compound  case  theory  remark  XPS chemical shift of Ga 2p3/2 from the substrate component [eV]  Ga 2p3/2 CLS in the initial-state approximation, relative to the substrate peak [eV]  final-state term of ΔEB(Ga 2p3/2) relative to the substrate peak [eV]
amorphous InGaZnO4 with 6.9 OH per nm²  surface Ga atom (bonded to 4 O, and to C of the adsorbate; 0.9 Å below the adsorbate-free surface's top heavy atom) beside intact adsorbed InCp, coverage 0.86 per nm²  r²SCAN ΔSCF on r²SCAN+rVV10 geometries  its lab check passed, but had no case like this; one small patch, and a learned potential made the glass; the surface is metastable, as it has a lower form; partly dissociated, with a bond stretched by over 18%  0.08  0.08  0.00